Simulation summary

crystal & case & method & remark & ¹⁷O NMR quadrupolar coupling parameter C_Q [MHz] & quadrupolar asymmetry parameter η$_{Q}$ \\
\hline
amorphous In-Ga-Zn oxide (In:Ga:Zn = 1:3:6) & O atom (bonded to 1 Ga and 3 Zn; 3.48 Å from the defect) at interstitial H (charge +1; as a hydroxyl; nearest metals Ga at 2.4 Å, Zn at 2.4 Å, Ga at 2.6 Å, In at 2.9 Å and Ga at 3.1 Å) & r2SCAN meta-GGA & such values missed their lab check; a learned potential made the glass & -1.93 & 0.69 \\